Formula, Space group, System, Method, Remark, Result, experiment
MgHgS2, P-4m2, -, r2SCAN meta-GGA, -, mean electron mass 0.18 m_e, -
Ca2CdSO6, R-3, -, DFT (PBEsol), -, bulk modulus 140 GPa, -
FePt2Pd, P4/mmm, -, r2SCAN+rVV10, not the ground state, net moment 1.0 μB/atom, -
Sr2AsBr, R-3m, (0001) in-plane biaxial strain of +2.4%, r2SCAN meta-GGA, -, volume 34 Å³/atom, -
Mg2Cd2BeTe5, R3m, -, HISS+SOC, -, computed band gap 2.3 eV, -
BaCaTe2, R-3m, -, DFT (PBEsol), -, volume 36 Å³/atom, -
VMo4, R-3m, -, DFT (PBEsol), -, volume 15 Å³/atom, -
CoPd2Al3, P4/mmm, -, r2SCAN meta-GGA, -, density 7.339 g/cm³; mean distance to the nearest neighbour 2.562 Å; mean distance from Co to its 8 nearest neighbours 2.480 Å, -
Cd2Si2PSbAs2, C2, -, SevenNet-l3i5 (machine-learned potential), -, energy of formation -0.1 eV/atom, -
Ga5As4Sb, Cm, -, DFT (PBEsol), without LO-TO splitting, top optical phonon 260 cm-1, -
FrCsTiCl6, F-43m, -, BEEF-vdW, -, mean electron mass 3.84 m_e, -
TaCrC, P3m1, -, r2SCAN meta-GGA, -, lattice constant a 3.000 Å; lattice constant c 4.535 Å; density 11.51 g/cm³; mean distance to the nearest neighbour 2.044 Å; shortest distance from Cr to its first shell of neighbours 1.984 Å; longest distance from Cr to its first shell of neighbours 1.984 Å, -
Pt5Au, P4/mmm, at a pressure of 15 GPa, HSE06 hybrid DFT, -, computed band gap 0.0 eV, -
karelianite (V2O3), -, (10-10) in-plane biaxial strain of -1%, HSE06 hybrid DFT, -, largest spin moment on one atom 1.661 μB, unstrained V2O3 (R-3c): ordered moment 1.2 μB (for V)
NaGeAs, P63mc, -, B3PW91, -, computed smallest direct gap 1.565 eV, -
ZrV2N3, P4/mmm, -, DFT (PBEsol), -, transverse speed of sound in a polycrystal 4.755 km/s; elastic Debye temperature 736.4 K, -
AuPSeS, P1, -, r2SCAN+D3(BJ), -, computed band gap 0.5 eV, -
LiBS2, I-42d, -, r2SCAN meta-GGA, -, mean electron mass 0.42 m_e, -
NaCu2VSe4, P-42m, -, DFT (PBEsol), -, lowest optical phonon at the zone centre (negative if imaginary) 57.96 cm⁻¹, -
MgCd2ZnO4, Imma, -, DFT (PBEsol), -, volume 11 Å³/atom, -
TaRuPt4, F-43m, -, DFT (PBEsol), -, spin polarisation near the Fermi level 4.17 %; shear modulus (Hill average) 120.9 GPa; Young's modulus (Hill average) 316.1 GPa; elastic constant C11 409.7 GPa; elastic constant C12 205.1 GPa; elastic constant C44 135.2 GPa, -
InAl3N3As, R3m, (0001) in-plane biaxial strain of +0.75%, HSE06 hybrid DFT, -, computed band gap 0.0 eV, -
ZrSnPt3Se10, P3m1, at a pressure of 3 GPa, HSE06+D3(BJ), -, volume 20 Å³/atom, -
In2AlGaP2Sb2, Cm, -, DFT (PBEsol), -, computed band gap 0.3 eV, -